r²SCAN gives trigonal Zr₃Ta₂C₂N₂ (101̄2) (P3̄m1) a work function of 2.96 eV.

r²SCAN predicts that a (201̄)-oriented surface of monoclinic Sm₄RhSn₄ intermetallic (C2/m) has a work function of 2.88 eV.

r²SCAN gives the (133) surface of ThRu2Ga2 (Fddd) a surface energy of 1.47 J/m2.

r²SCAN gives Ba2RhHO2 (Immm) a density of 6.75 g/cm³, an energy above competing phases of 148 meV/atom, a cohesive energy of 4.67 eV/atom and a states at Fermi level of 0.52 per eV per atom.

r2SCAN+rVV10 predicts that cubic Ba₃BiO (barium bismuth oxide) (Pm3̄m) has a density of 6.67 g/cm³, an energy above competing phases of 25 meV/atom, a cohesive energy of 4.17 eV/atom and a states at Fermi level of 0.53 per eV per atom.

r²SCAN gives tetragonal Fe₂Ge₂Si (P4/mmm) a density of 7.58 g/cm³, an energy above competing phases of 158 meV/atom, a cohesive energy of 4.33 eV/atom and a states at Fermi level of 0.12 per eV per atom.

r²SCAN predicts that a (110)-oriented surface of cubic Cd₃ZnTe₄ (cadmium zinc telluride) (P4̄3m) has a surface energy of 0.27 J/m2.

r²SCAN predicts that tetragonal Sr₅BiP₂F (I4/mcm) has a computed least direct gap of 1.69 eV.